First-principles data

Task: estimate the PBEsol result for randomly distributed substitutional Cu on Al sites in scandium trialuminide (Al₃Sc) (#221) (16% of Al sites, equivalent to 12.0 per 100 total lattice sites).
Answer: density 3.63 g/cm3 and volume change relative to the perfect crystal with the same number of lattice sites (uncertainty at least 0.5 percentage points) -3.0 %

Task: estimate the BEEF-vdW on rescaled rev-vdW-DF2 geometries result for the Si-terminated ZrSi₂(021) surface with one Si atom at 5.6 Å depth replaced by As (axes labelled so that c < a < b) (remark: the same calculation in rev-vdW-DF2 missed its lab check on pure metals).
Answer: substitution energy of As for Si (As referenced to gas-phase AsH₃ minus 3/2 H₂, Si to solid Si) -0.52 eV

Q: What does LAK on r2SCAN geometries give for a Zn atom (bonded to 4 O; 2.32 Å from the defect) at interstitial H (charge +1; as a hydroxyl; nearest metals Zn at 2.3 Å, Ga at 2.4 Å, Ga at 2.9 Å, Zn at 3.0 Å and Ga at 3.1 Å) in amorphous gallium zinc oxide with an atomic Ga:Zn ratio of 2:1 (remark: such values missed their lab check; a learned potential made the glass; includes a lasting rearrangement of the glass)?
A: The ⁶⁷Zn NMR quadrupolar coupling parameter C_Q is 10.6 MHz.

Task: estimate the PBEsol result for polar orthorhombic (Pca21) HfO2 with Sr on 6.25% of the cation sites and Nb on 12.5% of the cation sites (stress-free, one quasi-random Hf26Nb4Sr2O64 cell) (remark: not checked against measurements).
Answer: direction-averaged optical permittivity 5.33

Q: What does PBEsol give for the band of the bend of OH bonded to Si (mixed with the Si-O stretch of OH bonded to Si; the lower in wavenumber of 2 such; one mode per cell) at the reacting site before the step O-H* + O-SiH3* → (O)2SiH2* + H2 (earlier: SiH3(NiPr2) binds at O-H and loses NiPr2 as HNiPr2) on SiO₂ (amorphous, surface OH: 4.1 nm⁻²) (computational cell 1.5 nm² in area) (remark: not checked against measurements; one small patch, and a learned potential made the glass)?
A: The surface-normal component of the infrared intensity per cell is 130 km/mol.

Task: estimate the BEEF-vdW on rev-vdW-DF2 geometries result for an ordered monolayer of the phosphonic acid C18H39O3P (R-PO(OH)2 → RPO3H* + ½ H2, R = octadecyl) on clean W(110) single-crystal surface (surface density 3.54 molecules per nm², 1 in each cell) (remark: not checked against measurements).
Answer: energy change per molecule on reaction of the gas with the uncoated surface (negative if energy is released) -3.53 eV and substrate work function before coating 5.05 eV

Task: estimate the LAK on r2SCAN geometries result for a Zn atom (bonded to 4 O at 1.92 to 2.04 Å) in amorphous In-Zn oxide (In:Zn = 1:5) (defect-free, quenched sample 4) (remark: such values missed their lab check; a learned potential made the glass).
Answer: ⁶⁷Zn NMR quadrupolar coupling parameter C_Q 23.4 MHz

Task: estimate the r2SCAN+rVV10 result for a free-standing (001) film of 6 cation layers cut from antipolar orthorhombic (Pbca) ZrO2 (indexed on a 10.1 × 5.3 × 5.1 Å cell, bare, doped with 2 Gd for Zr and 1 O vacancy per 53 Å² cell, dopants in the outermost cation layer) (remark: not checked against measurements; includes a lasting rearrangement of the host).
Answer: ΔE_sol (host + bixbyite Gd₂O₃ → doped host + monoclinic ZrO₂) -0.333 eV per Gd and change in vacuum-level offset upon doping (face nearer the dopants minus far face) -0.08 eV

Task: estimate the r2SCAN ΔSCF on r2SCAN+rVV10 geometries result for a surface Ga atom (bonded to 3 N, and to Cl of the adsorbate; 1.9 Å below the adsorbate-free surface's top heavy atom) beside reacted SiMe3Cl (split into C3H10OSi (with OH from the slab, with no bond to the surface) and Cl (on Ga)) on GaN(0001), with OH on three in four of the top Ga atoms and H2O on the rest (coverage 0.95 per nm²) (remark: its lab check passed, but had no case like this; the slab has an unscreened polarization field; the surface is metastable, as it has a lower form; the slab's own field lowers the top's lines by roughly 0.2 eV against the substrate's; other products may be lower).
Answer: Ga 2p3/2 chemical shift referenced to the substrate's own Ga 2p3/2 line 0.12 eV and Ga 2p3/2 XPS shift due to initial-state effects, measured from the substrate's own peak -0.02 eV

Task: estimate the r2SCAN ΔSCF on r2SCAN+rVV10 geometries result for an F atom (bonded to Mo; one of 2 alike) of intact adsorbed MoF6 on bare MgO(100) (coverage 0.71 per nm²) (remark: not checked against measurements; a bond of the surface opens; less sure, as electrons probably drifted into a level that the hole pulls down).
Answer: F 1s binding energy shift relative to F bonded to Mo in gas-phase MoF₆ -3.94 eV and final-state term of ΔBE(F 1s) vs. gas-phase MoF₆ (reference F bonded to Mo) -1.72 eV

Q: What does transition-state theory on RPBE with r2SCAN+rVV10's prefactor give for a single Ti adatom at a close-packed step of Au(100) (remark: the same calculation in r2SCAN+rVV10 missed its lab check on barriers; a lower site may have been missed; the adatom is metastable, as it's lower once it enters or rearranges the surface)?
A: The periphery-diffusion hopping rate per path along the foot of the step at 25 °C is 7.3e+07 s⁻¹, the periphery-diffusion hopping rate per path along the foot of the step at 100 °C is 6.6e+08 s⁻¹, the periphery-diffusion hopping rate per path along the foot of the step at 250 °C is 8.2e+09 s⁻¹ and the periphery-diffusion hopping rate per path along the foot of the step at 400 °C is 3.3e+10 s⁻¹.

Task: estimate the DD-RSH-CAM result for an iridium substitutional on niobium (Ir(Nb)) in ferroelectric LN (remark: a charge may not be stable).
Answer: highest stable defect charge state 3 e and lowest stable charge state q -3 e